According to PBEsol, In substituting for Ag in Ba4Rh2Ag (I-42d) (1 in 4) (remark: doubtful) has a substitution energy of 0.24 eV.
At the r²SCAN+D3(BJ) level, CsIO₆Ti(11-20) surface (P312, no. 149) (10.4 Å film) shows a surface energy of 0.69 J/m2.
At the PBEsol level, a neutral vacancy on the zirconium sublattice (next to 12 Zr) in InZr₇ (Fm-3m, no. 225) (32-atom cell) shows a density of states within about 0.4 eV of the Fermi level of 1.353 states/eV per atom.
According to r²SCAN, BNi₆Y₂(111) surface (Fm-3m, no. 225) (17.8 Å film) has a surface energy of 1.37 J/m2.
According to MS0, a neutral vacancy on the aluminum sublattice in Al₂NbTi (P4/mmm, no. 123) (32-atom cell) has a density of states within about 0.4 eV of the Fermi level of 0.607 states/eV per atom.
According to mTASK, the (110) surface of half-Heusler ZrPdGe (F-43m) (8.6 Å film) has an ionization energy of 3.30 eV.
According to HSE06, Ag₅CuSr₆Zn₆ (P-62m, no. 189) (remark: doubtful: it includes the strain energy of another functional's geometry) has an energy of mixing from SrAgZn and SrCuZn in the P-62m structure of -1.915 meV/atom.
At the r²SCAN+D3(BJ)-ATM level, Ag2SnSe3 (Cm) shows a theoretical widest gap near the Fermi level of 0.209 eV and a theoretical gap between filled and empty levels of 0.209 eV. When Ag2SnSe3 (phase not stated) is measured, the band gap is 0.81 eV (293 K, photoelectric measurements).